First-principles data

NbIr3(111) (Pm-3m) on AlN(11-20) (P6_3mc) by r²SCAN+rVV10 => shortest interatomic distance across the interface 2.06 Å, dipole potential step across the interface 1.01 eV
CoGa/InAlAs2(110) by r²SCAN => interfacial energy σ 1.04 J/m2
SrHfO3(001) (Pnma)/BaTiO3(11-20) (R3m) by r²SCAN+rVV10 with HSE06 band edges => band offset VBM(SrHfO3) − VBM(BaTiO3) -0.172 eV, band offset CBM(SrHfO3) − CBM(BaTiO3) 1.90 eV
Immm V3B4(001) on P63/m Si3N4(10-10) by r²SCAN+rVV10 (remark: this method failed a lab check: work of separation) => separation work 3.67 J/m2
Ba2MgWO6(100) (Fm-3m)/NiO(100) (Fm-3m) by r²SCAN+rVV10 with HSE06 band edges => band offset VBM(Ba2MgWO6) − VBM(NiO) -1.51 eV, band offset CBM(Ba2MgWO6) − CBM(NiO) -1.85 eV
GaF3(10-14) (R-3c)/Ge(110) (Fd-3m) by r²SCAN+rVV10 with HSE06 band edges => band offset VBM(GaF3) − VBM(Ge) -6.47 eV, band offset CBM(GaF3) − CBM(Ge) 0.618 eV
monolayer Sb2Te3 on RhTe2 by r²SCAN+rVV10 with HSE06 band edges (remark: this method failed a lab check: a barrier's change between two contacts, against spectra) => n-type barrier height 0.255 eV, p-type barrier height 0.479 eV
BiOBr(001) (P4/nmm)/LaSF(001) (P4/nmm) by r²SCAN+rVV10 with HSE06 band edges => band offset VBM(BiOBr) − VBM(LaSF) -1.03 eV, band offset CBM(BiOBr) − CBM(LaSF) -0.584 eV
Ti-terminated Ti2AlC(0001) (211 MAX structure) with an Ag(111) overlayer by r²SCAN+rVV10 => ideal work of separation (W_sep) 3.39 J/m2, adhesion energy Wad (capped at twice the metal's surface energy) 2.48 J/m2, contact angle 0 deg, interface distance d_int 2.42 Å
Pt electrode on HfSiO4 by r²SCAN with HSE06 band edges (remark: a learned potential made the glass; doubtful) => p-type barrier height 3.46 eV
ZrNi3Be2 (Cmmm), (010) surface, no spin by DFT-LDA => surface formation energy 2.49 J/m2
interface of β-Al0.25In0.25Ga1.5O3 with β-(Al0.75Ga0.25)2O3, coherently strained to (010)-oriented β-Al0.75Ga1.25O3 by a dielectric-dependent hybrid + spin-orbit coupling (remark: this method failed a lab check: barrier for holes) => band offset VBM(β-Al0.25In0.25Ga1.5O3) − VBM(β-(Al0.75Ga0.25)2O3) 0.171 eV
tetragonal Li2SrSiO4 (I-42m) by r²SCAN => crystallographic density Dx 3.62 g cm⁻³, atomisation energy per atom 5.51 eV atom⁻¹
tetragonal Ti3P (I-4), (150) surface plane by r²SCAN => surface formation energy 2.22 J/m2
Ta4NiP (Cccm) by r²SCAN => modulus of elasticity in shear 145 GPa, modulus of elasticity 363 GPa
cubic Ti4Tc2O (Fd-3m) by r²SCAN => total magnetic moment per atom 0.00 μB per atom